Computed values

| crystal | method | remark | adsorption energy from the free atom (negative if bound) [eV] |
|---|---|---|---|
| single Cu adatom on the Mo(211) surface | RPBE | the same calculation in r2SCAN+rVV10 missed its lab check on metal adatoms | -3.255 |
| a single P adatom on Al(111) | PBEsol | not checked against measurements | -4.735 |